Computed values

4H-SiC (P63mc, no. 186), Se_C, 4H, C(h) site, neutral defects at 1×10²⁰ cm⁻³, directionally averaged by r²SCAN + T-matrix and Boltzmann transport (remark: this method missed its lab check) → lattice thermal conductivity at 300 K (free paths limited by boundaries to 20 nm) 23.3 W/(m K), lattice thermal conductivity at 300 K (free paths limited by boundaries to 100 nm) 46.1 W/(m K), lattice thermal conductivity at 300 K (free paths limited by boundaries to 1000 nm) 77.8 W/(m K)
β-Ga2O3 (C2/m), Pt on Ga's site, octahedral Ga site, charge +1, no free-carrier scattering, 1e20 defects/cm³, averaged over directions by r²SCAN + T-matrix and Boltzmann transport (remark: this method missed its lab check on dopants that give free carriers; the defect's scattering is probably a little low) → lattice thermal conductivity at 300 K (with only the defect's force-constant change) 17.7 W/(m K)
β-Si3N4, nitrogen monovacancy (V_N), N site at Wyckoff 2c (3-fold axis), q = +1, without phonon–carrier scattering, defect density 1e20 cm⁻³, orientational average by PBEsol (partly with r²SCAN force constants) + T-matrix and Boltzmann transport (remark: the same calculation in r2SCAN missed its lab check on dopants that give free carriers; the defect's scattering is probably a little low; this method makes the pure crystal's conductivity far too high; a lower structure may have been missed; this charge state may not be the stable one) → lattice thermal conductivity at 300 K (free paths limited by boundaries to 20 nm) 17.6 W/(m K), lattice thermal conductivity at 300 K (free paths limited by boundaries to 100 nm) 34.7 W/(m K), lattice thermal conductivity at 300 K (free paths limited by boundaries to 1000 nm) 60.7 W/(m K)
GaAs, Si_As, q = -1, n_def = 1 × 10²⁰ cm⁻³, no scattering by free carriers by r²SCAN + T-matrix and Boltzmann transport (remark: this method missed its lab check on dopants that give free carriers) → lattice thermal conductivity at 300 K (with only the defect's mass change) 38.1 W/(m K)
alpha-Al2O3 (R-3c, no. 167), Mg_i, charge state +2, free-carrier scattering neglected, directionally averaged by PBEsol (partly with r²SCAN force constants) + T-matrix and Boltzmann transport (remark: the same calculation in r2SCAN missed its lab check on dopants that give free carriers; the defect's scattering is probably a little low) → lattice thermal conductivity at 300 K (1e17 defects/cm³) 36.5 W/(m K), lattice thermal conductivity at 300 K (1e18 defects/cm³) 36.4 W/(m K), lattice thermal conductivity at 300 K (1e19 defects/cm³) 35.5 W/(m K), lattice thermal conductivity at 300 K (1e20 defects/cm³) 29.9 W/(m K), lattice thermal conductivity at 300 K (1e21 defects/cm³) 17.6 W/(m K)
C (Fd-3m, no. 227), W_C, neutral defect with 2 unpaired electrons, concentration 1 × 10²⁰ cm⁻³ by PBEsol (partly with r²SCAN force constants) + T-matrix and Boltzmann transport (remark: the same calculation in r2SCAN missed its lab check; leaves out scattering by the defect's spin or reorientation; from a small supercell, whose images affect the defect strongly) → lattice thermal conductivity at 300 K (free paths limited by boundaries to 20 nm) 61.9 W/(m K), lattice thermal conductivity at 300 K (free paths limited by boundaries to 100 nm) 160 W/(m K), lattice thermal conductivity at 300 K (free paths limited by boundaries to 1000 nm) 287 W/(m K)
GaN, O_N, direction-averaged, q = +1, n_def = 1e20 cm⁻³, carrier-phonon scattering not included by HSE06 (partly with r²SCAN force constants) + T-matrix and Boltzmann transport (remark: the same calculation in r2SCAN missed its lab check on dopants that give free carriers) → lattice thermal conductivity at 300 K (with only the defect's mass change) 238 W/(m K)
AlN, Hf_Al, charge state +1, free-carrier scattering neglected, directionally averaged by PBEsol (partly with r²SCAN force constants) + T-matrix and Boltzmann transport (remark: the same calculation in r2SCAN missed its lab check on dopants that give free carriers; the defect's scattering is probably a little low) → lattice thermal conductivity at 300 K (1e17 defects/cm³) 309 W/(m K), lattice thermal conductivity at 300 K (1e18 defects/cm³) 289 W/(m K), lattice thermal conductivity at 300 K (1e19 defects/cm³) 221 W/(m K), lattice thermal conductivity at 300 K (1e20 defects/cm³) 105 W/(m K), lattice thermal conductivity at 300 K (1e21 defects/cm³) 27.2 W/(m K)
cubic BP, Zr_B, off-centre Zr configuration, q = +1, n_def = 1 × 10^20 cm^-3, phonon–electron scattering omitted by r²SCAN + T-matrix and Boltzmann transport (remark: this method missed its lab check on dopants that give free carriers) → lattice thermal conductivity at 300 K (with only the defect's mass change) 152 W/(m K), lattice thermal conductivity at 300 K (with only the defect's force-constant change) 183 W/(m K)
InAs, Sn_In, q = +1, n_def = 1 × 10²⁰ cm⁻³, no scattering by free carriers by r²SCAN + T-matrix and Boltzmann transport (remark: this method missed its lab check on dopants that give free carriers; the host's gap nearly or wholly closes in this functional) → lattice thermal conductivity at 300 K (with only the defect's mass change) 24.1 W/(m K)